DFT results

We ran optB88-vdW//rev-vdW-DF2 on SiCl2I2* → SiClI2* + Cl* on the Sc/Si-terminated ScSi(010) surface (lattice constants c < a < b) (remark: the same calculation in rev-vdW-DF2 missed its lab check; a lower path, on which other bonds change too, may exist; it probably has a faster way to split; only an estimate, as no saddle converged; a reactant or product has no intact minimum) and found that its apparent activation barrier, referenced to the gas-phase reactant is -0.86 eV. When an In atom (bonded to 6 O; to 5 O without the defect; 3.18 Å from the defect) at an O vacancy (charge +2; the missing O was bonded to 4 In; nearest metals In at 2.1 Å, In at 2.2 Å, In at 2.4 Å, In at 2.7 Å and In at 3.2 Å) in In-Ga-O in the amorphous phase (In:Ga at. ratio 2:1) is calculated with LAK on r2SCAN geometries (remark: such values missed their lab check, which had only other elements; a learned potential made the glass), the ¹¹⁵In quadrupolar coupling constant C_Q is -169 MHz. When CH2CCHCHCHCCH adsorbed on the Rh (100) facet is calculated with rev-vdW-DF2, the minimum adsorbate–surface C–Rh distance is 2.03 angstrom, the minimum adsorbate–surface H–Rh distance is 1.98 angstrom, the max. C-C bond length (adsorbate) is 1.47 angstrom and the adsorbate C–H bond length is 1.15 angstrom. When an Ir interstitial defect (Ir_{i}) in α-aluminum(III) oxide (charge -2, spin 1/2, about C1 symmetry, nucleus: O with 3 Al at 1.81 to 1.92 Å and 1 Ir at 2.31 Å, part of the defect, 2.31 Å from the atom with the most spin) is calculated with r2SCAN on HSE06 geometries (remark: a lower, rearranged state exists), the eQV_zz/h at the ¹⁷O nucleus is -3.72 MHz and the net spin within the atom's Voronoi cell is 0.165 electrons. When the H–Li complex (H_{i}–Li_{Ga}) in β-gallium sesquioxide (space group C2/m, monoclinic) (charge +1, spin 1, on the Ga site with 4 O at a mean 1.84 Å, about Cs symmetry, nucleus: O with 1 Li at 1.88 Å and 2 Ga at 1.89 to 2.00 Å, with the most spin, mean of 2 alike) is calculated with HSE, the net p-electron spin within the atom's projector augmented-wave sphere is 0.651 electrons. When the removal of one surface atom as YBr3(g) on hydroxylated bixbyite Y2O3(111) (3.1 bridging OH nm⁻²) after exchange of 3.1 OH nm⁻² for Br (1.94 nm² supercell) is calculated with rev-vdW-DF2//r2SCAN+rVV10 (remark: not checked against measurements; an upper bound), the ΔE_removal at the most favorable site found, with any ligands drawn from the surface is 7.72 eV. We ran ωB97X-D3(BJ) on gaseous Ti(NH2)4 and found that its electric dipole magnitude is 0.00 D. We ran r2SCAN+rVV10 on a short-circuited RuO2(100)/Hf0.5Zr0.5O2(001)/RuO2(100) capacitor with a polar Pca2_1 film and O-terminated electrodes (8 cation planes thick, ordered alloy, rutile RuO2 strained to fit the film, abrupt single-domain model, polarization counted from cubic fluorite, with 1/2 O removed and 1/2 N added for each outermost cation at its top interface, polarized away from the top interface, at the interface that the polarization points away from) (remark: not checked against measurements; an electrode reconstructed) and found that its areal density of Zr(film)–Ru(electrode) contacts is 6.3 per nm², its minimum d(Zr–Ru) across the interface (film Zr, electrode Ru) is 3.03 angstrom, its avg. contact length, film Zr to electrode Ru is 3.22 angstrom, its areal density of Hf(film)–Ru(electrode) contacts is 7.6 per nm², its minimum d(Hf–Ru) across the interface (film Hf, electrode Ru) is 3.12 angstrom and its avg. contact length, film Hf to electrode Ru is 3.32 angstrom. When the gas-phase ligand exchange NbH3Cp2 + AlCl3 → NbH3CpCl + AlCpCl2 is calculated with PBE0-D3(BJ)//ωB97X-D3(BJ) (remark: not checked against measurements), the TS enthalpy at 298 K relative to separated reactants (singlet pathway, step 1 of 2) is 63.9 kJ/mol. When the reaction Ru(acac)2(CO)2* → Ru(acac)2(CO)* + CO* on Ru(10-15) precovered with 8.9 H per nm² (1.69 nm² cell, acac: acetylacetonate) is calculated with RPBE//rev-vdW-DF2 (remark: any barrier to entering the layer is left out), the apparent activation barrier, referenced to the gas-phase reactant is 0.93 eV. We ran r²SCAN on β-phase Ga2O3 (C2/m) at a doping level of 3.2×10²¹ cm⁻³ (Y substituting for 8.33% of the Ga atoms) (neutral dopants periodically arranged on sites with 6-fold oxygen coordination, undoped lattice constants from r2SCAN, SOC omitted) (remark: not checked against measurements) and found that its host-band free-carrier count per dopant is 0.00. When Ag at the coincidence interface of Ir(111) with Ti-terminated TiN(111) (one solute atom per 1.02 nm², matched at 16:13 surface cells, rotated by 13.9°, TiN strained by 0.8% and 0.8%) is calculated with RPBE (remark: the same calculation in r2SCAN missed its lab check; an idealized interface, with no sites tried inside the TiN; the conductor would break within itself first), the Rice-Wang change in cleavage work per impurity atom (negative when embrittling), impurity left on the TiN side of the cleaved interface is -1.66 eV. We ran r2SCAN ΔSCF on r2SCAN+rVV10 geometries on an F atom (bonded to H, and to Zr of the surface; donating an H bond to O) of intact adsorbed HF on bare (-111) surface of monoclinic ZrO2 (adsorbate coverage of 0.75 per nm²) (remark: not checked against measurements; at best metastable, as a reacted form is lower) and found that its F 1s BE shift (reference: F attached to H in HF vapor) is -3.31 eV, its F 1s BE shift, initial-state part (reference: F bonded to H in gas-phase HF) is -0.39 eV and its screening contribution to the F 1s binding energy shift with respect to F bound to H in gaseous HF is -2.92 eV. We ran r2SCAN+rVV10//rev-vdW-DF2 on the reaction SiH3CH3* → SiH2CH3* + H* on Si-terminated NiSi2(111) precovered with 5.2 CH3 per nm² (1.15 nm² cell) (remark: not checked against measurements) and found that its Δ_rE for separately adsorbed species is -0.68 eV. When a Ga atom (bonded to 4 O at 1.84 to 1.91 Å) (the lower in coupling of 2 such) in a-In–Ga–Zn–O with cation ratio In:Ga:Zn = 1:2:1 (defect-free, melt-quenched sample 6) is calculated with LAK on r2SCAN geometries (remark: such values missed their lab check; a learned potential made the glass), the NQCC C_Q for Ga-71 is 24.4 MHz. When Si(SiH3)3-H + F⁻ (aqueous Si-H cleavage, Si cluster model) (A-type (associative) path, +1 explicit H2O, 1 M etchant) is calculated with PBE0-D3(BJ)/SMD//B3LYP-D4 (remark: this method missed its lab check; the change with temperature is unreliable; with so few waters the barrier may be far off), the log10 of the pseudo-first-order Eyring rate constant per bond in s⁻¹ at 80 °C and 1 mol/L etchant is 0.1.